DFT results

- amorphous SiO2 with 4.1 OH per 100 Å² of surface, reaction O-[C4H12NSi]* + MoO2Br2 → O-MoOBr2(O[C4H12NSi])* at a full inhibitor layer of bis(dimethylamino)dimethylsilane (bound by SiMe2(NMe2)2 + H* → SiC4H12N* + C2H7N; 2.1 per nm²), lateral cell area: 1.45 nm²: r2SCAN+rVV10 (remark: one patch of a glass that a learned potential made; the slab has a lower form) d_short(Si-O) of the reacting pairs at the TS 1.72 Å, max of the two reacting Si-O distances at the TS 1.78 Å, dTS(Mo–O), reacting atoms 3.15 Å